r²SCAN gives F-43m SiGe containing 7.3×10²⁰ cm⁻³ of Al_Ge defects (3.12% of Ge sites) (ordered alloy supercell, periodic charge-neutral doping, pristine r2SCAN lattice constants, SOC not included) (remark: not checked against measurements) a root-mean-square matrix element for hole scattering by dopants, multiplied by the cell volume, at wavevector transfer 0.57 Å⁻¹ and 0.34 eV from the band edge of 61 eV Å³.

r²SCAN gives F-43m InAs containing 6.6×10²⁰ cm⁻³ of Zn_In defects (3.7% of In sites) (periodically repeated neutral impurity, at the pure host's r2SCAN+rVV10 lattice constants, SOC not included) (remark: not checked against measurements) a root-mean-square matrix element for hole scattering by dopants, multiplied by the cell volume, at wavevector transfer 0.60 Å⁻¹ and 0.28 eV from the band edge of 12 eV Å³.

TASK on r2SCAN geometries predicts that bulk Si (Fd-3m) containing Al_Si defects at a site fraction of 0.781% (3.9×10²⁰ cm⁻³) (periodically doped with neutral impurities, r2SCAN cell parameters from before doping, excluding SOC) (remark: not checked against measurements) has a root-mean-square matrix element for hole scattering by dopants, multiplied by the cell volume, at wavevector transfer 0.50 Å⁻¹ and 0.23 eV from the band edge of 49 eV Å³.

HSE06 on r2SCAN+rVV10 geometries gives 2H-WS2 (P63/mmc) with 12.5% of the W atoms replaced by Ta (2.3×10²¹ cm⁻³) (bulk layered structure, periodically repeated neutral impurities, r2SCAN+rVV10 lattice of the pure host, spin-orbit coupling not included) (remark: not checked against measurements) a root-mean-square matrix element for hole scattering by dopants, multiplied by the cell volume, at wavevector transfer 1.14 Å⁻¹ and 0.96 eV from the band edge of 81 eV Å³.